r2SCAN molecular dynamics gives a recoiling O atom in indium gallium zinc oxide (layered, Ga/Zn-ordered structure, axes b < a < c, bonded to 2 Ga and 2 Zn, 182-atom cell at 0 K, kicked along [-0.03 -1 -0.16], 44° from pointing at a bonded neighbour, on a line that passes 0.7 Å from the Ga atom 3.9 Å ahead, one trajectory after a recoil of 17.2 eV) (remark: may be off, as a trajectory didn't conserve energy well; may depend on the k-points and the cell's size) a potential energy relative to the perfect crystal at 313.71 fs of 10.30 eV and a potential energy relative to the perfect crystal at 467.46 fs of 9.49 eV.
HSE06 on r2SCAN geometries gives a recoiling Ga atom in gallium monophosphide (F-43m) (bonded to 4 P, 144-atom cell at 0 K, kicked along [-1 -0.72 0.65], 11° from pointing at a bonded neighbour, on a line that passes 0.5 Å from the P atom 2.3 Å ahead, one trajectory after a recoil of 17.2 eV) (remark: not checked against measurements) a maximum potential energy along the trajectory relative to the perfect crystal of 15.15 eV.
RPBE on r2SCAN geometries gives a recoiling Sb atom in Sb2Te3 (tetradymite structure, bonded to 6 Te, 140-atom cell at 0 K, at r2SCAN+rVV10's lattice, kicked along [-1 0.39 0.61 0.14], 19° from pointing at a bonded neighbour, on a line that passes 1.0 Å from the Te atom 2.8 Å ahead, one trajectory after a recoil of 20.6 eV) (remark: not checked against measurements) a maximum potential energy along the trajectory relative to the perfect crystal of 14.36 eV.
r2SCAN molecular dynamics gives a recoiling C atom in carborundum (P6_3mc) (4H polytype, on one of the polytype's inequivalent sites, bonded to 4 Si, 192-atom cell at 0 K, kicked along [0.45 0.55 -1 0.12], 26° from pointing at a bonded neighbour, on a line that passes 0.8 Å from the C atom 3.0 Å ahead, one trajectory after a recoil of 51.4 eV) a potential energy relative to the perfect crystal at 23.72 fs of 30.32 eV, a potential energy relative to the perfect crystal at 36.68 fs of 37.72 eV, a potential energy relative to the perfect crystal at 54.31 fs of 40.56 eV, a potential energy relative to the perfect crystal at 81.62 fs of 35.40 eV, a potential energy relative to the perfect crystal at 122.4 fs of 33.60 eV and a potential energy relative to the perfect crystal at 181.43 fs of 28.63 eV.
r2SCAN molecular dynamics gives a recoiling N atom in disilicon dinitride oxide (sinoite structure, axes c < b < a, bonded to 3 Si, 200-atom cell at 0 K, kicked along [0.24 -0.08 -1], 35° from pointing at a bonded neighbour, on a line that passes 1.0 Å from the Si atom 1.4 Å ahead, one trajectory after a recoil of 20.6 eV) a potential energy relative to the perfect crystal at 292.48 fs of 12.19 eV.